formula, space group, case, theory, mean Si 2p3/2 core-level binding energy from core-hole calculations [eV], largest Si 2p3/2 core-level shift between any two sites [eV]
LiRu3Si2, I4/mmm, element: Si, "r2SCAN, with a core hole", 99.08, 0.55